First-principles data

FeNiSb4 (iron nickel antimonide) (P2/m, monoclinic) / DFT-r2SCAN / electrons per atom (filled shells, Sb 5p): 3.3 / band centre from the Fermi level (filled shells, Sb 5p): -3.30 eV
BaAgCoF6 (P1) / r2SCAN+U / elastic constant (C45): -0.7 GPa / elastic constant (C46): 4.5 GPa / elastic constant (C56): 0.1 GPa
TaCoAs (tantalum cobalt arsenide) (P-62m, hexagonal) / DFT-r2SCAN / mean Bader basin volume (Ta): 13.7 Å³ / mean Bader basin volume (Co): 11.6 Å³ / mean Bader basin volume (As): 16.2 Å³
BaSr2WO6 (P21/c) / DFT-r2SCAN / mean Bader charge (Ba): 1.57 e / mean Bader charge (Sr): 1.62 e / mean Bader charge (W): 3.15 e / mean Bader charge (O): -1.33 e
germanium disulfide (P42/nmc, tetragonal) / DFT-r2SCAN / r2SCAN gap without the coupling: 1.53 eV [experiment: GeS2 (phase not stated): band gap 3.4 eV]
CaCuMg6O8 (calcium copper magnesium oxide) (P4/mmm, tetragonal) / r2SCAN+U / width of hyperbolic range: 0.28 eV / mean interband ε2 from 800 to 2500 nm: 0.90
Y3IrO7 (yttrium iridium oxide) (Cmcm, orthorhombic) / DFT-HSE06 / calculated least direct gap: 1.73 eV
Rh2SnS3 (rhodium tin sulfide) (P-3m1, trigonal) / DFT-r2SCAN / states at the Fermi level: 0.16 per eV per atom
Pb2CO3F2 (Pbcn, orthorhombic) / DFT-r2SCAN / hole mass (along b): 1.6 m_e / hole mass (along a): 2.2 m_e / hole mass (along c): 3.8 m_e
CrNbF6 (I4/mmm) / r2SCAN+U / gap slope with pressure: -31.2 meV/GPa / calculated gap slope with log volume: 1.64 eV / calculated least direct gap slope with log volume: 1.61 eV / log moment slope with log volume: 0.15 / hydrostatic bulk modulus: 52.6 GPa
BiMnSe3 (bismuth manganese selenide) (P21/m, monoclinic) / r2SCAN+rVV10 / states at the Fermi level per eV per atom of its element (Bi 6s): 0.030 / states at the Fermi level per eV per atom of its element (Bi 6p): 0.074 / states at the Fermi level per eV per atom of its element (Mn 3d): 0.36 / states at the Fermi level per eV per atom of its element (Se 4p): 0.38
Nb3Ag2TeSe6 (Amm2, orthorhombic) / DFT-r2SCAN / states at the Fermi level per eV per atom of its element (Ag 4d): 0.033 / states at the Fermi level per eV per atom of its element (Nb 4d): 1.00 / states at the Fermi level per eV per atom of its element (Te 5s): 0.037 / states at the Fermi level per eV per atom of its element (Te 5p): 0.21 / states at the Fermi level per eV per atom of its element (Se 4p): 0.12